First-principles data

We ran r2SCAN on antifluorite sodium oxide and found that its average QTAIM atomic volume of Na is 9.1 Å³ and its average QTAIM atomic volume of O is 23.4 Å³. When K₃Pa₃PuTe₈ (No. 166) is calculated with r2SCAN+rVV10, the average QTAIM atomic volume of K is 22.5 Å³, the average QTAIM atomic volume of Pa is 24.0 Å³, the average QTAIM atomic volume of Pu is 23.9 Å³ and the average QTAIM atomic volume of Te is 49.6 Å³. When Zr₄AuZn₅ (No. 12) is calculated with r2SCAN, the average QTAIM atomic volume of Zr is 16.4 Å³, the average QTAIM atomic volume of Au is 24.2 Å³ and the average QTAIM atomic volume of Zn is 17.8 Å³. When LaNi₂Zn₃ (No. 191) is calculated with r2SCAN, the average QTAIM atomic volume of La is 21.6 Å³, the average QTAIM atomic volume of Ni is 14.8 Å³ and the average QTAIM atomic volume of Zn is 15.2 Å³. When CoO₂ (cobalt dioxide) (No. 12) is calculated with r2SCAN+U+rVV10, the average QTAIM atomic volume of Co is 6.7 Å³ and the average QTAIM atomic volume of O is 11.5 Å³. When Ti₅Al₂Sb (No. 140) is calculated with r2SCAN, the average QTAIM atomic volume of Ti is 13.7 Å³, the average QTAIM atomic volume of Al is 20.9 Å³ and the average QTAIM atomic volume of Sb is 29.0 Å³. When K₃NaH₄ (No. 65) is calculated with r2SCAN, the average QTAIM atomic volume of K is 23.1 Å³, the average QTAIM atomic volume of Na is 11.6 Å³ and the average QTAIM atomic volume of H is 20.6 Å³. We ran r2SCAN on Y₁₀RuAg₃ (No. 194) and found that its average QTAIM atomic volume of Y is 22.2 Å³, its average QTAIM atomic volume of Ru is 36.3 Å³ and its average QTAIM atomic volume of Ag is 36.0 Å³. We ran r2SCAN+U on BaNi₂F₆ (No. 162) and found that its average QTAIM atomic volume of Ba is 26.0 Å³, its average QTAIM atomic volume of Ni is 8.8 Å³ and its average QTAIM atomic volume of F is 15.2 Å³. We ran r2SCAN on CsNaPbO₃ (No. 63) and found that its average QTAIM atomic volume of Cs is 33.6 Å³, its average QTAIM atomic volume of Na is 8.7 Å³, its average QTAIM atomic volume of Pb is 16.0 Å³ and its average QTAIM atomic volume of O is 17.4 Å³. We ran r2SCAN on MnCoAlB₂ (No. 38) and found that its average QTAIM atomic volume of Mn is 11.0 Å³, its average QTAIM atomic volume of Co is 11.7 Å³, its average QTAIM atomic volume of Al is 6.4 Å³ and its average QTAIM atomic volume of B is 8.4 Å³. When CuAg₂Al₆ (No. 71) is calculated with r2SCAN, the average QTAIM atomic volume of Cu is 28.6 Å³, the average QTAIM atomic volume of Ag is 32.8 Å³ and the average QTAIM atomic volume of Al is 10.6 Å³. We ran r2SCAN on Ca₄ZnTa₃N₈ (No. 166) and found that its average QTAIM atomic volume of Ca is 11.2 Å³, its average QTAIM atomic volume of Zn is 9.6 Å³, its average QTAIM atomic volume of Ta is 10.3 Å³ and its average QTAIM atomic volume of N is 13.5 Å³. We ran r2SCAN on Bi3SnO7 (C2221) and found that its average QTAIM atomic volume of Bi is 17.4 Å³, its average QTAIM atomic volume of Sn is 10.2 Å³ and its average QTAIM atomic volume of O is 14.1 Å³. When ScMgTi₂N (No. 123) is calculated with r2SCAN, the average QTAIM atomic volume of Sc is 12.9 Å³, the average QTAIM atomic volume of Mg is 6.9 Å³, the average QTAIM atomic volume of Ti is 22.5 Å³ and the average QTAIM atomic volume of N is 14.1 Å³. When C₁₂H₁₂BiBr₃N₂ (No. 2) is calculated with r2SCAN+rVV10, the average QTAIM atomic volume of N is 15.2 Å³, the average QTAIM atomic volume of H is 6.4 Å³, the average QTAIM atomic volume of C is 10.6 Å³, the average QTAIM atomic volume of Bi is 21.6 Å³ and the average QTAIM atomic volume of Br is 40.2 Å³.